## InSbTe3 (R3m)
vdW-DF-cx results
density: 6.64 g/cm³
energy above competing phases: 4 meV/atom
states at Fermi level: 0.15 per eV per atom

## tetragonal SmNi4Sn2 (I4/mcm, No. 140)
DFT-r2SCAN results
density: 9.10 g/cm³
energy above competing phases: -3 meV/atom
states at Fermi level: 0.58 per eV per atom

## orthorhombic Sc5Hf5Si6 (Amm2, No. 38)
r2SCAN+rVV10 results
density: 7.22 g/cm³
cohesive energy: 6.02 eV/atom
states at Fermi level: 0.361 per eV per atom

## tetragonal SmCo4B4 (P4_2/n, No. 86)
DFT-r2SCAN results
density: 7.77 g/cm³
energy above competing phases: -16 meV/atom
states at Fermi level: 0.40 per eV per atom

## hexagonal Zr5Pt3 (P6_3/mcm, No. 193)
DFT-r2SCAN results
density: 10.86 g/cm³
energy above competing phases: 16 meV/atom
cohesive energy: 6.59 eV/atom
states at Fermi level: 0.97 per eV per atom

## rhombohedral Sr2Te (R-3m, No. 166)
vdW-DF3-opt2 results
density: 3.83 g/cm³
energy above competing phases: 121 meV/atom
states at Fermi level: 0.46 per eV per atom

## tetragonal CoOsAl2 (P4/mmm, No. 123)
DFT-r2SCAN results
density: 9.96 g/cm³
energy above competing phases: 22 meV/atom
cohesive energy: 5.47 eV/atom
states at Fermi level: 0.36 per eV per atom

## hexagonal Nb2AuAl3 (P6_3/mmc, No. 194)
DFT-r2SCAN results
density: 8.04 g/cm³
energy above competing phases: -86 meV/atom
cohesive energy: 5.02 eV/atom
states at Fermi level: 0.28 per eV per atom

## rhombohedral RbPrO2 (R-3m, No. 166)
DFT-r2SCAN results
density: 5.55 g/cm³
energy above competing phases: -105 meV/atom

## hexagonal Na2Ba2Te2O9 (P6_3/mmc, No. 194)
DFT-r2SCAN results
density: 5.38 g/cm³
cohesive energy: 4.36 eV/atom

## CaHfSb2 (R-3m)
DFT-r2SCAN results
density: 6.85 g/cm³
energy above competing phases: -50 meV/atom
cohesive energy: 4.30 eV/atom
states at Fermi level: 0.18 per eV per atom

## tetragonal Zr3Te2 (I4/mmm, No. 139)
r2SCAN+rVV10 results
density: 6.82 g/cm³
energy above competing phases: 41 meV/atom
cohesive energy: 5.41 eV/atom
states at Fermi level: 0.37 per eV per atom

## triclinic PdAg2Au2 (P-1, No. 2)
DFT-r2SCAN results
density: 14.09 g/cm³
energy above competing phases: 17 meV/atom
cohesive energy: 3.43 eV/atom
states at Fermi level: 0.27 per eV per atom

## Ca3AlN3 (P21/c)
DFT-r2SCAN results
density: 3.09 g/cm³
energy above competing phases: -8 meV/atom
cohesive energy: 4.67 eV/atom
measured: density 2.993 g/cm³ (monoclinic, single crystal, calculated from X-ray cell)

## tetragonal MgAuZn2 (I4/mmm, No. 139)
DFT-PBEsol results
density: 9.45 g/cm³
energy above competing phases: 41 meV/atom
states at Fermi level: 0.20 per eV per atom

## rhombohedral Gd(SH)S (R-3m, No. 166)
r2SCAN+rVV10 results
density: 4.44 g/cm³
energy above competing phases: 97 meV/atom
cohesive energy: 4.66 eV/atom